First-principles data

With PBEsol+D3, we obtain for B1 AlP a density of electronic states g(E) within roughly 0.2 eV on either side of the Fermi level of 0.321 states/eV per atom and an avg. Fermi velocity vF of 6.685 10⁵ m/s.
Calculations on hcp Cu (P63/mmc) with WC+SOC yield a density of electronic states g(E) within roughly 0.2 eV on either side of the Fermi level of 0.328 states/eV per atom and an avg. Fermi velocity vF of 9.607 10⁵ m/s.
With DFT-LDA, we obtain for PdBr₂ (R3̄m, No. 166) (in the NiBr₂ lattice) a density of electronic states g(E) within roughly 0.2 eV on either side of the Fermi level of 1.375 states/eV per atom, an avg. Fermi velocity vF of 2.887 10⁵ m/s, an arithmetic mean of the Voigt and Reuss shear moduli of 9.68 GPa, a VRH Young's modulus of 27.21 GPa, a C11 of 72.28 GPa and a C12 of 48.60 GPa.
With DFT-LDA, we obtain for TiW (Cmmm) a density of electronic states g(E) within roughly 0.2 eV on either side of the Fermi level of 1.310 states/eV per atom and an avg. Fermi velocity vF of 4.321 10⁵ m/s.
Calculations on NbVSr₂O₆ (P4/mmm, No. 123) ((001) plane strained biaxially by -1.5%) with GGA-PBE yield a density of electronic states g(E) within roughly 0.2 eV on either side of the Fermi level of 0.308 states/eV per atom, a spin polarization around the Fermi energy of 50.26 %, a largest on-site spin moment of 1.167 μ_B, an energy relative to the unstrained structure of 5.965 meV/atom and a mean in-plane stress (negative in compression) of -4.974 GPa.
Calculations on NbTaC₂ (P4/mmm, No. 123) (uniaxially strained by +0.75% along [110]) with WC+SOC yield a density of electronic states g(E) within roughly 0.2 eV on either side of the Fermi level of 0.343 states/eV per atom and an avg. Fermi velocity vF of 8.398 10⁵ m/s.
With WC, we obtain for AuCu2 (I4/mmm) (+1% uniaxial strain along [110], other dimensions held) a density of electronic states g(E) within roughly 0.2 eV on either side of the Fermi level of 0.303 states/eV per atom and an avg. Fermi velocity vF of 10.25 10⁵ m/s.
Calculations on Pt with revPBE yield a density of electronic states g(E) within roughly 0.2 eV on either side of the Fermi level of 1.907 states/eV per atom, an avg. Fermi velocity vF of 4.046 10⁵ m/s, an arithmetic mean of the Voigt and Reuss shear moduli of 51.41 GPa, a VRH Young's modulus of 143.8 GPa, a C11 of 293.1 GPa and a C12 of 209.3 GPa. As measured, it has a shear modulus of 61 GPa (fcc), a Young's modulus of 170 GPa (fcc), a C11 of 347 GPa (cubic, single crystal, 298 K) and a C12 of 250.7 GPa (cubic, single crystal).
With PBE+D3, we obtain for Ba3Sn3SiGe2 (R32) a density of electronic states g(E) within roughly 0.2 eV on either side of the Fermi level of 0.479 states/eV per atom.
Calculations on CuSnO2 (P4mm) with revPBE yield a density of electronic states g(E) within roughly 0.2 eV on either side of the Fermi level of 0.426 states/eV per atom and an avg. Fermi velocity vF of 3.423 10⁵ m/s.
With GGA-PBEsol, we obtain for CoPt₂Fe (P4/mmm, No. 123) a density of electronic states g(E) within roughly 0.2 eV on either side of the Fermi level of 0.774 states/eV per atom, an avg. Fermi velocity vF of 3.846 10⁵ m/s, a spin polarization around the Fermi energy of -43.08 % and a largest on-site spin moment of 2.974 μ_B.
With PBE+D3(BJ), we obtain for Li2AuBi (F-43m) a density of electronic states g(E) within roughly 0.2 eV on either side of the Fermi level of 0.127 states/eV per atom.